Calculated properties

Within r2SCAN with semicore states, a Ga atom (bonded to 5 O at 1.82 to 2.08 Å) in amorphous InGaZnO4 (cooled at 270 K/ps) (defect-free, quenched sample 5) (remark: such values missed their lab check; a learned potential made the glass) is found to have a nuclear quadrupole coupling constant C_Q of ⁷¹Ga of -16.5 MHz.
Within r2SCAN+rVV10//rev-vdW-DF2, decomposition of adsorbed Zn(C₂H₅)F to adsorbed ZnF and adsorbed C₂H₅ on the W(110) surface (remark: the same calculation in rev-vdW-DF2 missed its lab check; no saddle, as the path falls straight to the products; further bonds break past the saddle; the top lies below the separated reactants or products) is found to have a highest energy on the proposed pathway, relative to the vapor-phase reactant of -2.50 eV.
An N atom (bonded to 2 C and Al, and to Ru of the surface; one of 2 alike) of intact adsorbed Al(NMe2)3 on bare RuAl(110) (coverage 1.00 per nm²) was studied in r2SCAN on r2SCAN+rVV10 geometries, where its ground-state Bader charge of N equals -1.38 e, its Bader charge of N with the core hole (hole charge included) equals -1.27 e and its extra electrons in the adsorbate's Bader volumes with the core hole relative to the ground state (overestimate of charge transfer) equals 0.62.
an isolated Rb⁰–Mo⁰ atom pair (lowest electronic state found, relative to the separate atoms) was studied in scalar-relativistic LDA (remark: not checked against measurements), where its pair potential V(r) at r = 0.3 Å equals 9596.5 eV, its pair potential V(r) at r = 0.4 Å equals 4516.9 eV, its pair potential V(r) at r = 0.45 Å equals 3265.5 eV, its pair potential V(r) at r = 0.5 Å equals 2329.3 eV, its pair potential V(r) at r = 0.6 Å equals 1270.4 eV and its pair potential V(r) at r = 0.7 Å equals 758.0 eV.
Within ωB97M-V//ωB97X-D3(BJ), the gas-phase dissociation BHMe⁺ → BH + CH3⁺ (remark: not checked against measurements) is found to have a 0 K dissociation energy of 6.46 eV.
a vacuum-separated Hf₀.₅Zr₀.₅O₂ (101) slab containing 8 cation planes and constructed from the non-centrosymmetric orthorhombic structure (space group Pca2_1) (polar axis c, Hf and Zr in alternate planes, at -3% biaxial strain, with 1 × (OH⁻ added on the positive face and H⁺ added on the negative face) per 35 Å² cell) was studied in r2SCAN+rVV10 (remark: not checked against measurements; rough, as the bare film leaves this phase), where its reaction energy ΔE per +/− charge pair deposited on the surfaces of the adsorbate-free slab, with H₂O as reactant (negative if downhill) equals -3.275 eV.
AlCl3 adsorbed on hydroxylated bixbyite In2O3(111), with 3.4 bridging OH per nm² (coverage 0.56 per nm², intact) was studied in r2SCAN+rVV10 (remark: at best metastable, as a reacted form is lower in r2SCAN+rVV10), where its net Bader charge of the adsorbate equals 0.05 e and its E_vac(after adsorption) − E_vac(before adsorption) equals 0.76 eV.
a free-standing (01-11) film of 6 cation layers cut from hexagonal (P-3m1) La2O3 (indexed on a 3.9 × 3.9 × 6.1 Å cell, 2×1 cell, with 3 H2O taken up on each face per 55 Å² cell) was studied in PBEsol on r2SCAN+rVV10 geometries (remark: the same calculation in r2SCAN+rVV10 missed its lab check), where its surface energy per unit area (mean of both faces, relative to the crystal and free H2O at 0 K) equals -0.4 J/m^2 and its energy of adsorption on the initially bare film, per H₂O (negative when energetically favoured) equals -1.227 eV.
Within DD-PBE0 on HSE06 geometries, substitutional nitrogen on the oxygen site (NO) in rutile germania (P4₂/mnm) (charge +2, spin 1/2, about C1 symmetry, nucleus: O with 3 Ge at 1.86 to 1.90 Å, 2.49 Å from the atom with the most spin) (remark: this charge is never the stable one) is found to have an isotropic hyperfine parameter a for ¹⁷O of -1.73 MHz, an axial component of the ¹⁷O hyperfine tensor, (A∥ − A_iso)/2 of -2.46 MHz, a ¹⁷O quadrupolar coupling constant CQ of 7.82 MHz and a spin-up minus spin-down electron count in the atom's Voronoi cell of 0.010 electrons.
A gain peak (mostly the symmetric C-H stretch of CH3 bonded to C) in the infrared difference spectrum (after less before, reacting groups only, field normal to the surface, 20 cm-1 line width) of the step Hf(NEtMe)4 → Hf(NEtMe)3* + NEtMe* on bare beta-Si₃N₄ (0001) (1.5 nm² cell) was studied in r2SCAN+rVV10 (remark: such values missed their lab check in r2SCAN+rVV10; the product may have lower forms), where its harmonic normal-mode frequency equals 3002 cm⁻¹.
the clean Al(110) surface after uptake of 17.8 H atoms/nm² (0.90 nm² cell) was studied in r2SCAN+rVV10 (remark: a rebuilt layer, which a real surface needn't reach; from a provisional projection), where its bond-averaged H-Al ICOHP for added H atoms with Al coordination number 2 equals -3.13 eV and its mean H-Al bond order (ICOBI) for added H bonded to 2 Al equals 0.40.
Within r2SCAN, wurtzite GaN with 33.3% In on the cation sublattice ((0001) film at +3% biaxial strain, one quasi-random Ga32In16N48 cell, single domain) (remark: the same calculation in r2SCAN+rVV10 missed its lab check) is found to have a piezoelectric strain coefficient d33,f of a clamped thin film, normal to the film plane of 5.04 pm/V.